{"formula": "Pb4S3Se", "sg": "Pmmn", "xc": "PBEsol", "atomic volume [Å3/atom]": 31.9}